DFT results

According to HSE06, the indium–nitrogen complex (In_Ga–N_O) in beta-Ga2O3 (remark: In_Ga–N_O(+4) can rearrange into a lower defect; In_Ga–N_O(+4) has rearranged away from the named sites; In_Ga–N_O(+4) may not be converged; the host may rearrange around In_Ga–N_O(+4)) has a metastable (4+/3+) level relative to the valence band maximum of 0.63 eV and a metastable (4+/3+) level's depth below the conduction band minimum of 3.55 eV.
At the r2SCAN level, the carbon–vacancy complex (C_Al–v_O) in alpha-Al2O3 (remark: C_Al–v_O(-2) can rearrange into a lower defect; C_Al–v_O can rearrange into a lower defect) shows a metastable (2−/3−) level relative to the valence band maximum of 6.54 eV.
According to HSE06, the carbon–chlorine complex (C_O–Cl_O) in monoclinic ZrO2 (remark: a level of C_O–Cl_O may be missing) has a metastable (2+/+) level relative to the valence band maximum of 2.84 eV, a metastable (2+/+) level's depth below the conduction band minimum of 2.36 eV, a metastable (+/0) level relative to the valence band maximum of 3.00 eV, a metastable (+/0) level's depth below the conduction band minimum of 2.21 eV, a metastable (0/−) level relative to the valence band maximum of 2.65 eV and a metastable (0/−) level's depth below the conduction band minimum of 2.56 eV.
At the HSE06 level, a lanthanum–oxygen divacancy (v_La–v_O) in hexagonal La2O3 (#164) (remark: the host may rearrange around v_La–v_O(+1); the host may rearrange around v_La–v_O(0)) shows a metastable (+/0) level relative to the valence band maximum of 1.93 eV and a metastable (+/0) level's depth below the conduction band minimum of 3.38 eV.
According to r2SCAN, the tantalum–zirconium complex (Ta_Hf–Zr_Hf) in polar orthorhombic HfO2 (#29) has a metastable (−/2−) level relative to the valence band maximum of 4.48 eV and a metastable (2−/3−) level relative to the valence band maximum of 4.42 eV.
At the HSE06 level, the germanium–nitrogen complex (Ge_In–N_O) in c-In2O3 shows a metastable (+/0) level relative to the valence band maximum of 1.56 eV and a metastable (+/0) level's depth below the conduction band minimum of 1.04 eV.
At the HSE06 level, the fluorine–vacancy complex (F_O–v_Be) in wurtzite BeO shows a metastable (2−/3−) level relative to the valence band maximum of 8.37 eV and a metastable (2−/3−) level's depth below the conduction band minimum of 1.21 eV.
At the r2SCAN level, Ga on Mg's site next to Ga on Mg's site in MgO (Fm-3m) shows a metastable (2+/+) level relative to the valence band maximum of 4.67 eV, a metastable (+/0) level relative to the valence band maximum of 4.28 eV, a metastable (0/−) level relative to the valence band maximum of 5.31 eV and a metastable (−/2−) level relative to the valence band maximum of 5.06 eV.
According to PBE0, the hydrogen interstitial in hexagonal GeO2 has a metastable (+/0) level relative to the valence band maximum of 5.56 eV.
At the r2SCAN level, the selenium–vacancy complex (Se_P–v_P) in zinc-blende InP (#216) (remark: the host may rearrange around Se_P–v_P(0)) shows a metastable (+/0) level relative to the valence band maximum of 0.41 eV.
At the r2SCAN level, the nitrogen–sodium complex (N_O–Na_Zn) in wurtzite ZnO shows a metastable (3+/2+) level relative to the valence band maximum of -0.59 eV, a metastable (2+/+) level relative to the valence band maximum of 0.37 eV, a metastable (+/0) level relative to the valence band maximum of -0.51 eV and a metastable (0/−) level relative to the valence band maximum of 0.25 eV.
According to HSE06, the fluorine–silicon complex (F_C–Si_C) in 4H-SiC has a metastable (3+/2+) level relative to the valence band maximum of 0.83 eV, a metastable (3+/2+) level's depth below the conduction band minimum of 2.31 eV, a metastable (2+/+) level relative to the valence band maximum of 0.21 eV and a metastable (2+/+) level's depth below the conduction band minimum of 2.93 eV.